{"compound": "monoclinic HfO₂", "system": "Co interstitial (Coᵢ), charge +2, spin 1/2, about Ci symmetry, nucleus: Hf with 7 O at 2.02 to 2.27 Å, 3.29 Å from the atom with the most spin, mean of 2 alike", "method": "HSE06", "remark": "hardly checked against measurements for such a metal; the isotropic part lacks core polarization", "smallest-magnitude principal value of the ¹⁷⁷Hf hyperfine tensor [MHz]": 1.83, "intermediate-magnitude principal value of the ¹⁷⁷Hf hyperfine tensor [MHz]": 1.91, "¹⁷⁷Hf principal hyperfine coupling constant (largest in magnitude) [MHz]": 2.35}